First-principles data

Task: estimate the r²SCAN result for ZnAs2 in P21/c.
Answer: NN Zn–As separation 2.41 Å and distance between nearest arsenic atoms 2.42 Å

Q: What does r²SCAN+rVV10 give for PdTiTe4 in P2/m?
A: The NN Pd–Te separation is 2.70 Å and the NN Ti–Te separation is 2.72 Å.

Q: What does r²SCAN give for zircon-type scandium arsenate?
A: The NN As–O separation is 1.68 Å and the NN Sc–O separation is 2.15 Å.

Task: estimate the r²SCAN+rVV10 result for BaBi2F12 in P1.
Answer: NN Bi–F separation 1.96 Å and NN Ba–F separation 2.61 Å

Task: estimate the r²SCAN result for rock salt mercury selenide.
Answer: NN Hg–Se separation 2.87 Å

Task: estimate the r²SCAN+rVV10 result for monoclinic germanium arsenide.
Answer: NN Ge–As separation 2.44 Å and distance between nearest germanium atoms 2.45 Å

Q: What does r²SCAN+rVV10 give for indium monotelluride in C2/m?
A: The distance between nearest indium atoms is 2.77 Å and the NN In–Te separation is 2.83 Å.

Task: estimate the r²SCAN result for Chevrel phase CaMo6S8.
Answer: NN Mo–S separation 2.40 Å and NN Ca–S separation 2.72 Å

Q: What does r²SCAN give for TaFeAs in Pnma?
A: The NN Fe–As separation is 2.34 Å and the NN Ta–As separation is 2.66 Å.

Q: What does r²SCAN+rVV10 give for GaRhCl6 in C2?
A: The NN Rh–Cl separation is 2.34 Å and the NN Ga–Cl separation is 2.37 Å.

Task: estimate the r²SCAN+rVV10 result for Ca2CoIr in R3m.
Answer: NN Co–Ir separation 2.34 Å, NN Ca–Co separation 3.02 Å and NN Ca–Ir separation 3.03 Å

Task: estimate the r²SCAN result for Mg6CrVO8 in P4/mmm.
Answer: NN Cr–O separation 2.11 Å, NN Mg–O separation 2.11 Å and NN V–O separation 2.12 Å

Task: estimate the r²SCAN+U result for CaFe3O5 in Cmcm.
Answer: NN Fe–O separation 1.91 Å and NN Ca–O separation 2.30 Å

Task: estimate the r²SCAN+rVV10 result for Y2GeBr2 in R-3m.
Answer: NN Y–Ge separation 2.86 Å and NN Y–Br separation 2.95 Å

Q: What does r²SCAN+rVV10 give for Ti3SbS8 in R-3m?
A: The NN Ti–S separation is 2.44 Å and the NN Sb–S separation is 2.54 Å.

Task: estimate the r²SCAN result for Ba3Zr2O7 in I4/mmm.
Answer: NN Zr–O separation 2.09 Å and NN Ba–O separation 2.64 Å

Task: estimate the r²SCAN+rVV10 result for VTe4 in P4/mcc.
Answer: NN V–Te separation 2.85 Å

Task: estimate the r²SCAN+U+rVV10 result for SnV2Br6 in C2/m.
Answer: NN V–Br separation 2.65 Å and NN Sn–Br separation 2.95 Å

Task: estimate the r²SCAN result for CoSc7Cl12 in R-3.
Answer: NN Co–Sc separation 2.38 Å and NN Sc–Cl separation 2.51 Å

Task: estimate the r²SCAN result for chromium gallium carbide in P63/mmc.
Answer: NN Cr–C separation 2.00 Å and NN Cr–Ga separation 2.69 Å

Q: What does r²SCAN+rVV10 give for Ba2Rh2Zn in R-3m?
A: The NN Rh–Zn separation is 2.60 Å and the NN Ba–Rh separation is 2.75 Å.

Task: estimate the r²SCAN result for Ba2CaOsO6 in Fm-3m.
Answer: NN Os–O separation 1.92 Å, NN Ca–O separation 2.26 Å and NN Ba–O separation 2.96 Å

Q: What does r²SCAN give for Y3ZrN4 in Cmmm?
A: The NN Zr–N separation is 2.31 Å and the NN Y–N separation is 2.40 Å.

Q: What does r²SCAN+rVV10 give for Cd2TeSe in P3m1?
A: The NN Cd–Se separation is 2.64 Å and the NN Cd–Te separation is 2.78 Å.